Computed values

Tl4SiGeS10 in P1 (with the lattice vectors of In4SiGeS10) was studied in DFT (r2SCAN), where its electron band mass equals 0.27 m_0.
MgPd5Cu2 in I4/mmm was studied in DFT (PBEsol), where its stiffness matrix element C33 equals 191.9 GPa, its stiffness matrix element C44 equals 90.57 GPa, its Poisson's ratio νH in the Hill approximation equals 0.358, its speed of sound (longitudinal, polycrystalline) equals 4.816 km/s, its polycrystalline transverse sound velocity equals 2.264 km/s and its Debye temperature derived from elastic moduli equals 315.0 K.